First-principles data

Co2Cr2Th4Si6CSe2 [I4/mmm, No. 139]
functional: r2SCAN meta-GGA
volume per atom: 18 Å³/atom